Sn<sub>2</sub>PO<sub>4</sub>F [P2<sub>1</sub>, monoclinic], non-spin-polarized | r2SCAN+rVV10 | theoretical density 4.71 g/cc | cohesive energy 4.94 eV per atom
VRhS<sub>4</sub> [P1, triclinic] | r2SCAN+rVV10 | mean atomic volume 16.6 Å³/atom